DFT results

Q: What does transition-state theory on r2SCAN+rVV10 give for the etch step (*O)3Si(OH) + HF(g) + H2O(g) → (*O)2SiF(OH) + *OH + H2O(g) (HF breaking the Si-O back bond, with H2O as the proton's relay) on a-SiO2 slab carrying 1.4 free OH per nm² of surface (scission of the 1.66 Å bond at the Si with starting Si-O bonds of 1.62, 1.63, 1.65 and 1.66 Å, in-plane cell area 1.45 nm²) (remark: this method missed its lab check on barriers; one patch of a glass that a learned potential made; one site of one small amorphous model; the surface is metastable, as it has a lower form)?
A: The log10 of the rate constant of crossing the barrier in s⁻¹ (from the adsorbed state, 25 °C) is 2.8, the log10 of the rate constant of crossing the barrier in s⁻¹ (from the adsorbed state, 250 °C) is 6.7 and the log10 of the rate constant of crossing the barrier in s⁻¹ (from the adsorbed state, 600 °C) is 8.7.